Crystal	Symmetry	System	Method	Surface formation energy [J/m2]
La2MgNi2	P4/mbm	(110) surface plane, non-spin-polarized	r²SCAN	0.99
O2PdSr	P4/mmm	(102) surface plane	r²SCAN	1.15